We ran DFT (r2SCAN) on AlSrBa2Ge2 in Ibam and found that its plasma frequency is 1.21 eV, its rms Fermi velocity is 2.49 ×10⁵ m/s, its resistivity times mean free path is 89.7 ×10⁻¹⁶ Ω m², its lowest plasma frequency is 0.83 eV, its highest plasma frequency is 1.58 eV and its resistivity times mean free path along best axis is 54.9 ×10⁻¹⁶ Ω m². When Ga4Pt2Ca in Pnma is calculated with DFT (r2SCAN), the field gradient Vzz (Ca) is 1.66 ×10²¹ V/m², the field gradient's asymmetry (Ca) is 0.53, the quadrupole coupling size (Ca) is 1.64 MHz and the highest NQR line (Ca) is 0.341 MHz. We ran DFT (r2SCAN) on Pt2V3Ta3 in Pmm2 and found that its states at the Fermi level is 0.68 per eV per atom. We ran r²SCAN+rVV10 on Sn3Sb4 in R-3m and found that its interband ε2 (3 eV) is 5.5 and its interband ε2 (5 eV) is 3.3. We ran DFT (r2SCAN) on FeCaBN in P4/nmm and found that its plasma frequency is 2.63 eV, its rms Fermi velocity is 3.41 ×10⁵ m/s, its resistivity times mean free path is 25.8 ×10⁻¹⁶ Ω m², its lowest plasma frequency is 2.22 eV, its highest plasma frequency is 2.81 eV and its resistivity times mean free path along best axis is 22.0 ×10⁻¹⁶ Ω m². We ran r²SCAN+U on Ra2CuGe2O7 in P-421m and found that its field gradient Vzz (Ge) is 8.66 ×10²¹ V/m², its field gradient's asymmetry (Ge) is 0.54, its quadrupole coupling size (Ge) is 41.0 MHz and its highest NQR line (Ge) is 6.67 MHz. When Ga2MgTe4 in P-42m is calculated with r²SCAN+rVV10 shifted to the HSE06 gap, the refractive index at long wavelengths is 2.81, the electronic permittivity is 7.87, the refractive index at 589 nm is 3.21, the birefringence at long wavelengths is 0.004, the birefringence at 589 nm is 0.003 and the onset of direct absorption at 1 per μm is 1.63 eV. When MgTi in Cmme is calculated with DFT (r2SCAN), the resistivity times mean free path along worst axis is 46.4 ×10⁻¹⁶ Ω m². We ran DFT (r2SCAN) on AgRu4Zr5 in P4/mmm and found that its wavelength (dip in reflectance) is 460 nm and its reflectance (dip in reflectance) is 45 %. When In2Pd3 in P6_3/mmc is calculated with DFT (r2SCAN), the reflectance (450 nm) is 58 %, the reflectance (550 nm) is 65 %, the reflectance (633 nm) is 67 % and the reflectance (650 nm) is 68 %. We ran DFT (r2SCAN) on Ga2MnV in P4/mmm and found that its wavelength (dip in reflectance) is 450 nm and its reflectance (dip in reflectance) is 42 %. We ran r²SCAN+U on CuLiF3 in Cc and found that its largest spin moment within a sphere is 0.80 μB and its best other order less best altermagnet is -2.7 meV per magnetic atom.